Relaxed structures from a DFT study of interstitial H near the interface of HfO2/SiO2 on Si(110)

They can include metastable forms and reference structures, such as a clean host or a free molecule. Learned potentials proposed many of the starting structures, and made any amorphous part.

A periodic cell (H9Hf68O260Si244, net moment 1 μB), relaxed in HSE06:
581
Lattice="10.8885 11.549 0 -10.8885 11.549 0 -0.6497 0.8591 35.8661" pbc="T T T"
Si 2.398 5.852 0.186
Si 2.399 17.401 0.186
Si -2.869 5.994 0.295
Si 1.174 7.905 0.332
Si -4.177 7.969 0.271
Si 6.713 7.969 0.273
Si -8.342 9.857 0.255
Si 2.546 9.856 0.255
Si -2.987 10.033 0.342
Si 7.902 10.033 0.343
Si -2.868 17.542 0.297
Si 1.175 19.454 0.33
Si -4.123 15.506 0.365
Si 6.764 15.506 0.364
Si 1.112 3.938 0.55
Si -4.389 11.925 0.529
Si 6.5 11.925 0.53
Si -2.78 13.592 0.529
Si 8.107 13.592 0.528
Si -8.299 13.681 0.476
Si 2.589 13.68 0.476
Si 1.112 15.486 0.55
Si -9.653 11.769 0.568
Si 1.235 11.768 0.568
Si 3.927 5.958 2.091
Si 3.927 17.506 2.089
Si -5.584 7.901 2.19
Si 5.306 7.901 2.192
Si -7.001 9.792 2.228
Si 3.888 9.791 2.229
Si -1.55 5.974 2.283
Si -0.168 7.912 2.293
Si -1.559 9.848 2.27
Si -5.538 15.611 2.28
Si 5.351 15.611 2.281
Si -1.549 17.523 2.284
Si -0.167 19.461 2.291
Si -1.559 21.397 2.272
Si -1.448 2.092 2.427
Si -5.709 11.749 2.404
Si 5.179 11.748 2.405
Si -1.448 13.64 2.428
Si -6.957 13.721 2.384
Si 3.932 13.72 2.384
Si -0.121 0.165 2.457
Si -0.194 4.051 2.453
Si -0.12 11.713 2.458
Si -0.193 15.599 2.454
Si 2.59 5.981 4.119
Si 2.59 17.53 4.116
Si -2.883 5.99 4.212
Si -4.272 7.887 4.164
Si 1.188 7.885 4.215
Si 6.618 7.887 4.167
Si -8.321 9.788 4.2
Si -2.896 9.802 4.209
Si 2.568 9.786 4.203
Si 7.994 9.802 4.21
Si -4.248 11.728 4.241
Si 6.64 11.727 4.242
Si -4.228 15.615 4.227
Si 6.659 15.615 4.229
Si -2.882 17.539 4.213
Si 1.189 19.434 4.212
Si 1.206 4.084 4.311
Si -9.642 11.727 4.309
Si 1.249 11.725 4.309
Si -8.349 13.701 4.271
Si -2.905 13.662 4.261
Si 2.541 13.699 4.271
Si 7.983 13.662 4.261
Si 1.208 15.631 4.31
Si -1.531 5.981 6.138
Si 3.914 5.973 6.097
Si -5.611 7.884 6.097
Si 5.28 7.884 6.101
Si -6.953 9.807 6.125
Si -1.532 9.802 6.14
Si 3.934 9.805 6.13
Si -5.611 11.743 6.143
Si 5.279 11.739 6.145
Si -5.604 15.605 6.129
Si 5.283 15.603 6.133
Si -1.528 17.529 6.138
Si 3.914 17.52 6.092
Si -0.15 19.436 6.149
Si -1.53 21.352 6.142
Si -1.524 2.123 6.178
Si -0.169 4.062 6.219
Si -0.15 7.886 6.154
Si -0.168 11.731 6.16
Si 10.717 11.736 6.159
Si -6.955 13.68 6.155
Si -1.519 13.668 6.177
Si 3.935 13.676 6.155
Si -0.166 15.608 6.219
Si -2.905 5.976 8.037
Si -4.283 7.882 8.027
Si 6.61 7.881 8.031
Si -9.663 11.739 8.023
Si 1.223 11.734 8.029
Si -4.245 15.589 8.047
Si -2.899 17.524 8.038
Si 1.208 4.049 8.137
Si 2.578 5.961 8.069
Si 1.226 7.897 8.065
Si -8.308 9.818 8.058
Si -2.918 9.802 8.055
Si 2.583 9.814 8.068
Si 7.973 9.8 8.06
Si -4.259 11.747 8.057
Si 6.63 11.743 8.061
Si -8.32 13.678 8.069
Si -2.885 13.669 8.102
Si 2.572 13.668 8.069
Si 7.996 13.672 8.103
Si 1.212 15.588 8.134
Si 6.633 15.593 8.057
Si 2.576 17.505 8.06
Si 1.23 19.446 8.055
Si -1.478 5.996 9.895
Si -5.652 7.878 9.945
Si -0.194 11.721 9.868
Si -1.46 17.533 9.888
Si -0.194 23.272 9.857
Si -1.484 2.12 10.006
Si 3.924 5.918 10.028
Si -0.139 7.914 9.973
Si 5.253 7.876 9.957
Si -6.984 9.82 10.021
Si -1.54 9.81 9.961
Si 3.907 9.811 10.035
Si 5.264 11.74 9.97
Si -5.633 11.751 9.962
Si -7.003 13.684 10.018
Si -1.488 13.668 10.017
Si 3.887 13.671 10.018
Si -5.581 15.568 9.978
Si 5.295 15.564 9.993
Si 3.908 17.471 10.024
Si -0.135 19.461 9.96
Si -1.534 21.359 9.966
Si -0.165 4.07 10.062
Si -0.154 15.608 10.064
Si -9.774 11.719 11.741
Si 1.125 11.707 11.749
Si -2.824 5.989 11.768
Si -4.201 7.875 11.771
Si 6.733 7.866 11.766
Si -4.228 11.776 11.826
Si 6.676 11.765 11.833
Si -8.541 13.707 11.839
Si 2.365 13.699 11.849
Si -4.048 15.597 11.777
Si 6.843 15.561 11.784
Si -2.779 17.543 11.777
Si 1.24 7.829 11.883
Si -2.88 9.827 11.905
Si 8.041 9.823 11.93
Si 1.243 19.406 11.87
Si 2.57 5.901 11.981
Si -8.372 9.836 11.957
Si 2.519 9.809 11.975
Si -2.8 13.619 11.977
Si 8.106 13.604 11.965
Si 2.541 17.476 11.98
Si 1.021 4.065 12.118
Si 1.029 15.603 12.122
Si 5.37 15.643 13.516
Si -5.579 15.653 13.46
Si -5.73 11.984 13.582
Si 5.16 11.972 13.579
Si -7.075 13.874 13.585
Si 3.84 13.88 13.588
Si -5.517 8.002 13.674
Si 5.442 7.966 13.666
Si -6.796 9.924 13.729
Si 4.135 9.894 13.719
Si -0.155 11.697 13.68
Si -0.133 23.261 13.691
Si -1.65 5.974 13.772
Si -0.143 7.771 13.763
Si -1.439 9.688 13.797
Si -1.606 17.534 13.789
Si 4.068 17.545 13.79
Si -0.081 19.325 13.775
Si -1.393 21.237 13.833
Si 3.639 6.427 14.048
Si -1.673 1.895 14.097
Si -0.463 3.99 14.131
Si -1.679 13.441 14.1
Si -0.451 15.529 14.14
H 2.704 7.514 14.439
O 1.198 11.827 14.663
O -9.659 11.875 14.661
H 5.886 12.217 14.826
H -5.012 12.252 14.83
H -2.641 6.175 14.866
O 6.399 8.329 14.947
H -2.606 17.745 14.873
O -4.561 8.334 14.968
O -7.551 14.287 15.137
O 3.299 14.317 15.117
O -5.27 15.611 15.104
O 0.619 7.8 15.239
O -2.166 9.339 15.242
O 5.633 15.499 15.184
O 0.826 19.337 15.179
O 3.441 5.411 15.342
O 3.507 17.011 15.277
O -2.12 20.896 15.28
O -7.045 9.718 15.354
O 3.943 9.732 15.358
O -2.643 13.019 15.397
O 8.248 13.029 15.392
O 0.222 4.24 15.64
O 0.227 15.767 15.653
Si -6.762 15.561 15.83
Si 4.111 15.57 15.832
Si -3.629 9.232 15.926
Si 7.289 9.238 15.93
O -4.049 10.793 16.112
O 6.86 10.796 16.105
Si -9.637 11.534 16.228
Si 1.224 11.533 16.237
O 0.37 10.175 16.425
O 0.434 21.695 16.351
Si 0.851 8.64 16.579
Si -3.267 12.13 16.627
Si 7.624 12.14 16.621
Si 0.918 20.167 16.551
Si -7.453 9.906 16.883
Si 3.433 9.897 16.853
O -8.199 11.346 16.922
O 2.676 11.329 16.893
O -10.386 12.686 17.01
O 0.518 12.726 16.998
O 2.388 8.671 17.084
Si -0.155 4.502 17.178
Si -0.151 16.045 17.188
O 2.412 20.221 17.169
O -1.508 5.384 17.349
O -3.692 8.497 17.347
O -1.505 16.928 17.347
O 7.188 8.506 17.35
O -6.761 15.43 17.418
O 4.049 15.462 17.421
O -4.342 12.972 17.523
O 6.543 12.972 17.521
O -2.097 11.647 17.639
O 8.794 11.66 17.636
O -0.057 19.586 17.672
O -0.041 8.045 17.752
O -0.48 3.16 18.01
O 1.027 5.254 17.99
O -0.482 14.715 18.038
O 1.036 16.805 17.985
O -6.373 9.913 18.087
O 4.486 9.896 18.081
Si 0.479 1.934 18.388
Si 0.479 13.485 18.396
O -3.841 5.893 18.645
O -3.843 17.449 18.638
Si -2.253 5.756 18.71
Si -2.254 17.313 18.702
O -8.952 13.874 18.988
O 1.931 13.874 19.008
Si -4.361 13.358 19.105
Si 6.521 13.36 19.102
O -1.912 7.326 19.18
Hf -4.032 7.945 19.177
O -1.908 18.887 19.15
Hf -4.037 19.499 19.177
Si -0.409 19.559 19.225
Si -0.412 7.991 19.293
O -3.581 14.727 19.338
O 7.304 14.727 19.338
Hf -7.222 15.261 19.327
Hf 3.653 15.271 19.338
Hf -1.76 11.133 19.495
Hf 9.128 11.144 19.49
O -0.101 1.026 19.634
Si 1.232 5.515 19.596
Si -6.659 9.493 19.648
Si 4.215 9.484 19.643
O -0.097 12.557 19.629
Si 1.238 17.094 19.587
O -6.109 7.918 19.669
O 4.768 7.91 19.666
O -5.867 13.605 19.75
O 5.014 13.611 19.745
O 2.818 5.549 19.803
O 2.823 17.118 19.811
O -3.164 9.63 19.88
O 7.725 9.634 19.874
O 0.569 6.946 20.025
O -0.511 9.433 20.016
O -3.608 12.173 19.965
O 7.272 12.174 19.963
O 0.585 18.539 19.974
O -0.509 20.996 19.961
O -1.895 4.983 20.086
O -8.147 9.81 20.131
O 2.73 9.802 20.134
O -1.902 16.55 20.085
O 0.567 4.334 20.471
O 0.563 15.932 20.475
O -5.874 16.345 20.493
O 5.014 16.342 20.503
Hf -3.898 4.56 20.724
O -5.642 10.145 20.716
O 5.242 10.137 20.702
Hf -3.899 16.112 20.72
O -4.188 6.73 21.014
O -4.192 18.283 21.01
Hf -9.278 13.026 21.062
Hf 1.613 13.015 21.068
O -7.88 14.501 21.114
O 3.003 14.501 21.124
Hf 4.49 6.652 21.42
Hf 4.494 18.205 21.422
O -1.851 11.3 21.533
O 9.035 11.295 21.528
Hf -3.969 10.774 21.598
Hf 6.914 10.77 21.587
O -7.72 12.04 21.793
O 3.174 12.034 21.792
Hf -0.795 4.646 21.922
Hf -0.798 16.235 21.924
O 3.086 7.971 22.023
O -10.168 11.21 21.984
O 0.722 11.21 21.993
Hf -6.296 13.655 21.974
Hf 4.592 13.656 21.973
O 3.096 19.528 22.027
O -1.344 7.472 22.114
Hf -8.403 10.008 22.14
Hf 2.481 10.002 22.144
O -4.502 14.622 22.058
O 6.39 14.616 22.062
O -1.347 19.001 22.101
Hf -0.898 20.987 22.227
Hf -0.897 9.451 22.253
O -2.809 5.036 22.514
O -2.823 16.59 22.517
O -3.1 9.225 22.604
O -5.232 12.011 22.626
O 5.657 12.008 22.622
O -3.101 20.766 22.586
O -1.449 2.876 22.703
O -1.44 14.456 22.705
O 1.01 2.168 22.816
O 3.397 5.582 22.786
Hf -3.152 7.13 22.812
O 1.015 13.715 22.818
O 3.399 17.138 22.791
Hf -3.159 18.681 22.812
O 0.948 20.339 22.935
O 0.513 5.551 22.977
O 0.949 8.792 22.955
O 0.521 17.114 22.986
O -5.281 7.404 23.105
O 5.602 7.4 23.102
Hf -0.755 12.449 23.24
Hf 10.139 12.428 23.236
Hf 1.776 6.979 23.445
Hf 1.784 18.538 23.451
O -7.135 14.446 23.713
O 3.757 14.448 23.714
O -7.106 10.026 23.76
O 3.781 10.02 23.759
Hf 7.571 14.447 23.755
Hf -3.317 14.47 23.75
O -1.094 10.521 23.907
O -2.662 12.548 23.873
O 8.231 12.521 23.888
O -1.095 22.042 23.889
O -4.914 16.237 24.454
O 5.974 16.232 24.454
Hf -6.879 16.394 24.526
Hf 4.011 16.394 24.527
Hf -6.013 8.496 24.622
Hf 4.873 8.491 24.623
O -4.613 10.129 24.638
O 6.275 10.122 24.631
Hf -5.925 11.684 24.577
Hf 4.961 11.675 24.572
Hf -8.98 13.85 24.732
Hf 1.909 13.854 24.732
O -2.56 6.705 24.751
O 3.328 7.109 24.827
O -4.839 13.425 24.807
O 6.049 13.414 24.805
O -2.56 18.269 24.753
O 3.333 18.665 24.834
O -10.689 12.702 25.005
O 0.192 12.725 25.01
O 2.088 4.281 25.264
O -7.761 12.333 25.255
O 3.125 12.331 25.252
O 2.089 15.833 25.265
O 0.687 6.799 25.356
Hf -2.621 10.535 25.415
Hf 8.272 10.539 25.407
O 0.69 18.358 25.361
O -2.946 3.514 25.65
O -2.944 15.074 25.652
Hf -3.748 5.441 26.015
O -5.026 7.086 26
O -1.226 9.181 25.979
Hf -3.746 16.998 26.018
O -5.031 18.638 26
O -1.212 20.746 25.989
Hf -1.095 7.312 26.114
Hf -1.092 18.874 26.117
O -1.99 12.022 26.467
O 8.903 12.019 26.47
O -6.388 9.229 26.595
O 4.496 9.229 26.593
O -5.649 11.807 26.637
O 5.236 11.804 26.633
O 3.892 5.415 26.653
Hf -4.448 13.899 26.748
Hf 6.437 13.89 26.748
O 3.895 16.962 26.653
Hf 1.754 5.679 26.801
Hf 1.754 17.23 26.803
O -9.288 13.607 26.883
O 1.603 13.608 26.885
Hf -10.984 12.075 27.049
Hf -0.098 12.082 27.047
O -3.532 9.871 27.092
O 7.354 9.871 27.08
O -6.48 14.116 27.212
O 4.407 14.112 27.212
O -2.308 6.128 27.327
O -2.307 17.686 27.328
O -9.153 10.839 27.375
O 1.729 10.84 27.372
Hf -7.641 12.356 27.412
Hf 3.245 12.354 27.409
O -4.659 15.826 27.415
O 6.231 15.817 27.415
Hf -6.433 7.338 27.46
Hf 4.451 7.34 27.462
O 0.144 4.683 27.573
O 2.438 7.545 27.604
O 0.146 16.233 27.574
O 2.442 19.092 27.608
Hf -5.187 10.212 27.918
Hf 5.703 10.212 27.913
O -0.134 7.424 27.98
O -0.131 18.975 27.983
Hf 1.113 9.043 28.271
Hf 1.119 20.592 28.274
Hf -6.491 15.741 28.429
Hf 4.399 15.739 28.429
O -0.422 1.766 28.479
O 2.458 4.561 28.472
O -0.497 10.463 28.482
O -4.053 13.168 28.509
O 6.834 13.152 28.507
O -0.425 13.32 28.477
O 2.46 16.11 28.473
O -0.491 22.011 28.488
Hf 1.036 3.055 28.699
Hf 1.038 14.605 28.701
O -5.558 8.508 28.938
O 5.333 8.509 28.936
Hf -1.121 5.681 28.983
O -6.607 11.442 29.016
O 4.279 11.439 29.012
Hf -1.12 17.231 28.983
O -5.99 17.619 29.033
O 4.904 17.616 29.031
O -8.258 13.39 29.265
O 2.629 13.387 29.266
O -2.635 4.629 29.735
O -2.832 11.297 29.691
O 8.062 11.293 29.696
O -2.633 16.177 29.733
Si -1.362 10.656 29.85
Si -1.355 22.204 29.855
Si -3.573 12.707 29.968
Si 7.316 12.701 29.968
O 0.19 4.345 30.136
O 1.744 8.96 30.074
O 0.192 15.896 30.136
O 1.75 20.51 30.076
O 4.68 14.846 30.326
O -6.21 14.851 30.326
O -1.634 9.191 30.373
O -1.624 20.739 30.379
O -1.163 6.752 30.646
Hf -5.529 7.231 30.637
Hf 5.359 7.234 30.637
Hf -6.787 12.695 30.591
Hf 4.101 12.691 30.589
O -2.556 13.75 30.635
O 8.33 13.749 30.631
O -1.164 18.299 30.647
O -0.449 11.504 30.871
O -4.863 12.462 30.9
O 6.026 12.456 30.899
O -0.443 23.054 30.874
O -3.667 7.587 31.025
O -3.667 19.14 31.02
Si -2.719 3.748 31.075
Si -2.717 15.298 31.075
Si -2.104 7.917 31.215
Si -2.103 19.465 31.216
O -6.897 8.396 31.389
O 3.988 8.4 31.384
Si 2.396 8.492 31.496
Si 2.399 20.041 31.498
O 0.431 2.326 31.655
Si 0.05 3.906 31.708
O 0.429 13.875 31.651
Si 0.051 15.456 31.707
Si -5.695 15.604 31.722
Si 5.193 15.6 31.721
O 4.841 17.148 31.706
O -6.045 17.152 31.708
O 1.793 7.051 31.917
O -4.099 15.457 31.884
O 6.789 15.454 31.885
O 1.793 18.6 31.918
O -1.5 4.088 32.112
O -7.59 11.785 32.131
O 3.298 11.783 32.13
Si -11.1 12.456 32.14
Si -0.214 12.456 32.136
O -1.499 15.639 32.112
O 1.102 4.67 32.663
O 1.992 9.523 32.658
O 1.103 16.218 32.663
O 1.996 21.073 32.66
O -1.909 8.321 32.769
O -6.459 14.668 32.828
O 4.429 14.666 32.828
O -1.913 19.865 32.772
O -1.599 12.659 32.939
O 9.29 12.658 32.939
Si -8.601 11.033 33.142
Si 2.284 11.032 33.141
O -10.017 11.798 33.121
O 0.869 11.798 33.117
Si 1.288 6.204 33.184
Si 1.289 17.752 33.185
O -0.178 6.625 33.679
O -0.178 18.173 33.679
Si -1.311 7.675 34.097
Si -1.311 19.221 34.099
O 2.272 6.415 34.477
Si -1.924 12.696 34.512
Si 8.964 12.696 34.513
Si -6.527 14.615 34.456
Si 4.361 14.614 34.456
O 2.272 17.963 34.477
O -8.139 10.932 34.705
O 2.746 10.931 34.703
O -2.466 6.881 34.899
H -5.726 8.795 34.946
H 5.162 8.794 34.948
O -2.715 11.331 34.902
O 8.175 11.33 34.904
O -2.737 14.037 34.936
O 8.15 14.037 34.935
O -8.067 14.621 34.941
O 2.82 14.62 34.941
O -2.464 18.427 34.903
O -0.634 8.826 35.011
O -5.846 13.247 35.008
O 5.042 13.246 35.009
O -5.765 15.961 34.963
O 5.122 15.96 34.963
O -0.633 20.375 35.009
O -0.51 1.243 35.245
O -0.51 12.789 35.245
H -0.483 4.622 35.279
H -0.483 16.17 35.279
